First-principles data

DFT-r2SCAN gives SrIn (R-3m) (started as R-3m) a Debye temperature Θ_D from the average sound velocity of 182.8 K.

DFT-r2SCAN gives Al2MnV (P4/mmm) (remark: doubtful) a Debye temperature Θ_D from the average sound velocity of 585.3 K.

DFT-r2SCAN predicts that C8Hf2Mo3Ta3 (P2/m) has a Debye temperature Θ_D from the average sound velocity of 628.2 K.

PET-MAD-S 1.6 (machine-learned potential) predicts that AlAs2In3Sb2 (Pmm2) has a Debye temperature Θ_D from the average sound velocity of 231.8 K.

DFT-HSE06 gives K4ThO4 (C2/m) a Debye temperature Θ_D from the average sound velocity of 250.1 K.

DFT-r2SCAN gives MnZnF4 (P-1) (remark: not the ground state) a Debye temperature Θ_D from the average sound velocity of 374.4 K.

DFT-r2SCAN predicts that MgGa2SiN4 (I-42m) has a Debye temperature Θ_D from the average sound velocity of 727.0 K.

PET-MAD-S 1.6 (machine-learned potential) gives B3In4P7 (Imm2) a Debye temperature Θ_D from the average sound velocity of 435.1 K.